Simulation summary

Compound & Symmetry & System & Theory & Remark & Top optical phonon [cm⁻¹] \\
\hline
Hf3ZrS8 & P-3m1 & - & BEEF-vdW & without LO-TO splitting & 326 \\
orthorhombic Au2Pd3Zr & Cmmm, no. 65 & +2% biaxial strain in the (001) plane, other dimensions held & MACE-MPA-0 (machine-learned potential) & without LO-TO splitting & 162 \\
rhombohedral Al4HgAs4S & R3m, no. 160 & - & MACE-MPA-0 (machine-learned potential) & without LO-TO splitting & 410 \\
tetragonal AuTi2 & I4/mmm, no. 139 & - & EAM (force field) & doubtful: it relaxed to a cell whose proportions differ from the given one's by over 8%; without LO-TO splitting & 232 \\
hexagonal InZr2N & P63/mmc, no. 194 & -1% biaxial strain in the (11-20) plane & PBEsol & without LO-TO splitting & 544 \\
tetragonal CuIrAg4 & I422, no. 97 & - & r2SCAN & without LO-TO splitting & 271 \\
monoclinic HfPbK2Te4 & P2/m, no. 10 & at 1.5 GPa & PBEsol & without LO-TO splitting & 165 \\
LaPdGa3 & I4mm & - & r2SCAN & without LO-TO splitting & 215 \\
monoclinic Hg2Zn3CdS5Se & Cm, no. 8 & on the lattice of MgZn3Hg2S5Se & r2SCAN & without LO-TO splitting & 327 \\
rhombohedral GaCo3Sc2 & R-3m, no. 166 & at 2.5 GPa & r2SCAN & without LO-TO splitting & 353 \\
D019 Ir3Mo & - & +2.4% biaxial strain in the (11-20) plane & PBEsol & without LO-TO splitting & 211 \\
monoclinic HgAg2GeSSe3 & Cm, no. 8 & - & LDA & without LO-TO splitting & 343 \\
Li4CaP2 & R-3m & - & PET-OMat-S+D3(BJ) (machine-learned potential) & without LO-TO splitting & 511 \\
Ruddlesden-Popper ZrBa2O4 & I4/mmm, no. 139 & at 9 GPa & SOGGA & without LO-TO splitting & 608 \\
orthorhombic B2PAs & Pmc21, no. 26 & - & HSE06 & without LO-TO splitting & 794 \\
InAl4SbAs4 & R3m & -1% biaxial strain in the (11-20) plane & r2SCAN & without LO-TO splitting & 387 \\
tetragonal SnPd2Ti & P4/mmm, no. 123 & - & PET-OMAD-S (machine-learned potential) & without LO-TO splitting & 235 \\
monoclinic Ir3Rb2CsSe6 & Cm, no. 8 & on the lattice of CsRb2Ir3S6 & PBEsol & without LO-TO splitting & 263 \\
tetragonal AlAg5 & P4/mmm, no. 123 & - & vdW-DF-C09 & without LO-TO splitting & 265 \\
tetragonal Al2NiMo & P4/mmm, no. 123 & - & r2SCAN & doubtful: differences from other cells or methods may come from unequal k-meshes, smearings or other settings; without LO-TO splitting & 403 \\
trigonal TaSi2C3 & P3m1, no. 156 & -1% uniaxial strain along [0001] & HSE06 & without LO-TO splitting & 832 \\
monoclinic Al2CaBa2As4 & C2/m, no. 12 & - & r2SCAN & without LO-TO splitting & 381 \\
HfSnSe2Te2 & P-3m1 & -1.2% uniaxial strain along [0001] & r2SCAN+D3(BJ) & without LO-TO splitting & 245 \\
orthorhombic FeB4 & Immm, no. 71 & - & HSE06 & without LO-TO splitting & 990 \\